Computed values

crystal & space group & system & theory & remark & result & experiment \\
\hline
Ti4MoRh11 & P4/mmm, no. 123 & middle one of the dopant pairs & MS0 & - & density of electronic states g(E) within roughly 0.4 eV on either side of the Fermi level 0.805 states/eV per atom & - \\
CaH2F4 & Fddd, no. 70 & - & PET-MAD-S 1.6 (machine-learned potential) & - & enthalpy of formation -2.81 eV atom⁻¹ & - \\
MgHgSe2 & Pna21 & (100) surface, 11.1 Å film & r2SCAN+D3(BJ)-ATM+SOC & doubtful: it includes the strain energy of another functional's geometry & E_surf 0.40 J/m2 & - \\
Ni8SnAs2 & P-1 & - & PET-OMat-S (machine-learned potential) & without LO-TO splitting & highest Γ-point phonon frequency 310 cm-1 & - \\
V4Pt5Au & P4/mmm, no. 123 & - & PET-OMAD-S (machine-learned potential) & - & G_H 106.7 GPa; Young's modulus E in the Hill approximation 278.8 GPa; second-order elastic constant C11 463.9 GPa; second-order elastic constant C12 101.0 GPa; second-order elastic constant C13 166.9 GPa; second-order elastic constant C33 365.8 GPa & - \\
Ca5RhPd4 & P4/mmm, no. 123 & (110) facet, 7.4-Å-thick slab & DFT-HSE06 & doubtful & density of electronic states g(E) within roughly 0.2 eV on either side of the Fermi level 0.302 states/eV per atom & - \\
Mg4Hf4CuAg3Zn4 & P-43m & - & DFT-r2SCAN & - & enthalpy of formation -0.13 eV atom⁻¹ & - \\
Tl2Au4S3 & Pmmn & neutral S interstitial, 36-atom cell & DFT-HSE06 & - & calculated widest gap in the density of states around E_F 1.790 eV; calculated energy of the lowest unoccupied state relative to the highest occupied state 1.790 eV & undoped Tl2Au4S3 (phase not stated): band gap 1.63 eV (direct) \\
CaY2Te3 & - & (010)-oriented film, slab thickness of about 9 Å & DFT-r2SCAN & - & electron work function 2.70 eV & - \\
Ca3Mg4 & P63/m & - & DFT (LDA) & - & density of electronic states g(E) within roughly 0.4 eV on either side of the Fermi level 0.835 states/eV per atom & - \\
CoNi5Cu4 & P4/mmm & - & EAM (force field) & without LO-TO splitting & highest Γ-point phonon frequency 307 cm-1 & - \\
scheelite-type hafnium germanate & - & point defect Ir_Ge, with 12.5% iridium & DFT-PBEsol & - & calculated energy of the lowest unoccupied state relative to the highest occupied state 0.172 eV & - \\